Calculated properties

With DD-PBE0 on HSE06 geometries, we obtain for Ti on Ge's site in alpha-quartz GeO2 in P3121 (charge +1, spin 1/2, about C1 symmetry, nucleus: Ti with 4 O at 1.76 to 1.99 Å, part of the defect, 1.99 Å from the atom with the most spin) (remark: not checked against measurements; a lower, rearranged state exists) a CQ(⁴⁷Ti) of 61.1 MHz.
Calculations on a carbon–titanium defect pair (CO–TiHf) in ZrHfO4 in Pc (polar orthorhombic phase, Hf and Zr in alternate (001) planes, charge +1, spin 1/2, on the O site with 2 Hf and 1 Zr at a mean 2.11 Å, about C1 symmetry, nucleus: Ti with 6 O at 1.96 to 2.33 Å and 1 C at 2.02 Å, part of the defect, 2.02 Å from the atom with the most spin) with DD-PBE0 on HSE06 geometries (remark: not checked against measurements; this charge is never the stable one) yield a CQ(⁴⁷Ti) of -54.5 MHz.
With HSE06, we obtain for an aluminum–hydrogen defect pair (Al_Ti–H_i) in rutile (TiO2) (charge -1, spin 1/2, about C1 symmetry, nucleus: Ti with 6 O at 1.87 to 2.05 Å, 2.89 Å from the atom with the most spin) (remark: not checked against measurements) a CQ(⁴⁷Ti) of 15.9 MHz and a quadrupolar asymmetry parameter ηQ of 0.21.
With DD-PBE0 on HSE06 geometries, we obtain for a lanthanum–titanium defect pair (LaZr–TiZr) in baddeleyite (ZrO2) (charge -2, spin 1/2, about C1 symmetry, nucleus: Ti with 7 O at 1.92 to 2.66 Å, part of the defect and with the most spin) (remark: not checked against measurements) a CQ(⁴⁷Ti) of -55.1 MHz.
With PBEsol on HSE06 geometries, we obtain for a fluorine–titanium defect pair (FO–TiHf) in baddeleyite-type HfO2 (charge -1, spin 1, on the O site with 3 Hf at a mean 2.08 Å, about C1 symmetry, nucleus: Ti with 6 O at 2.13 to 2.34 Å and 1 F at 2.22 Å, part of the defect and with the most spin) (remark: not checked against measurements) a CQ(⁴⁷Ti) of 18.1 MHz.
With DD-PBE0 on HSE06 geometries, we obtain for cobalt on the titanium site (CoTi) in tetragonal TiSrO3 (charge -1, spin 2, about C1 symmetry, nucleus: Ti with 6 O at 1.87 to 2.06 Å, 3.88 Å from the atom with the most spin) (remark: not checked against measurements; the ground state is unsure; some of the distortion may be the host's own; the sign means little, as η is near 1) a CQ(⁴⁷Ti) of -4.89 MHz.
Calculations on a sulfur–titanium defect pair (SN–TiAl) in AlN (charge 0, spin 1, about C3v symmetry, nucleus: Ti with 4 N at 2.04 to 2.42 Å and 1 S at 2.35 Å, part of the defect and with the most spin) with DD-PBE0 on HSE06 geometries (remark: not checked against measurements) yield a CQ(⁴⁷Ti) of -0.44 MHz.
Calculations on Ti on Si's site next to interstitial O in 4H-SiC in P63mc (4H polytype, charge -1, spin 1/2, on the quasi-cubic site of Si, about Cs symmetry, nucleus: Ti with 1 O at 1.95 Å and 4 C at 2.03 to 2.08 Å, part of the defect and with the most spin) with DD-PBE0 on HSE06 geometries (remark: not checked against measurements; this charge is never the stable one; sensitive to the k-mesh) yield a CQ(⁴⁷Ti) of 37.8 MHz.
Calculations on a titanium–hydrogen defect pair (Ti_Mg–H_i) in MgO (charge -1, spin 1, about C3v symmetry, nucleus: Ti with 1 H at 1.69 Å and 6 O at 2.23 to 2.25 Å, part of the defect and with the most spin) with HSE06 (remark: not checked against measurements) yield a CQ(⁴⁷Ti) of -7.01 MHz and a quadrupolar asymmetry parameter ηQ of 0.00.
Calculations on titanium on the hafnium site (TiHf) in hafnon (HfSiO4) (charge -1, spin 1/2, about D2d symmetry, nucleus: Ti with 8 O at 2.12 to 2.27 Å, part of the defect and with the most spin) with PBEsol on HSE06 geometries (remark: not checked against measurements) yield a CQ(⁴⁷Ti) of 75.0 MHz.